{"compound": "AlN5Sc3Y", "space_group": "Cm", "method": "PET-OMat-S (machine-learned potential)", "lowest zone-center optical phonon frequency (negative if imaginary) [1/cm]": 123.3}
{"compound": "Hf2S6Zr", "space_group": "C2/m", "system": "+1% biaxial strain in the (001) plane", "method": "PBE+D3(BJ)", "lattice parameter a [Å]": 18.94, "unit-cell edge length b [Å]": 3.648, "c-axis length [Å]": 5.719, "calculated density [g/cm^3]": 5.384, "avg. NN distance rNN [Å]": 2.545, "minimum distance from Hf to its nearest neighbors [Å]": 2.541}
{"compound": "Co4TaV", "space_group": "F-43m", "system": "-1.2% uniaxial strain along [001]", "method": "LDA", "mean density of states in a window of roughly ±0.2 eV centred on EF [states/eV per atom]": 1.767, "largest local magnetic moment (spin contribution) [Bohr magnetons]": 0.005}
{"compound": "ScAl3N4", "space_group": "P-43m", "system": "on the lattice of GaAl3N4", "method": "r2SCAN", "electron band mass [mₑ]": 0.68}
{"compound": "Al3CuNiRu3", "space_group": "Amm2", "system": "+0.5% biaxial strain in the (001) plane", "method": "PBE", "mean atomic volume [A^3/atom]": 13}
{"compound": "MgGeN2", "space_group": "R-3m", "method": "PET-OMat-S (machine-learned potential)", "C44 [GPa]": 116.2, "VRH Poisson's ratio": 0.203, "polycrystalline P-wave velocity [km/s]": 8.383, "isotropic aggregate VS [km/s]": 5.116, "Debye temperature ΘD from the average sound velocity [K]": 788.6}
{"compound": "HgS2Zn", "space_group": "Cm", "method": "Stillinger-Weber (force field)", "mean atomic volume [A^3/atom]": 22}
{"compound": "Cd5MgS3Se3", "space_group": "P3m1", "system": "-0.5% biaxial strain in the (0001) plane", "method": "PBE", "elastic strain energy [meV per atom]": 0.476, "average of the two in-plane principal stresses (tension taken as positive) [GPa]": -0.419}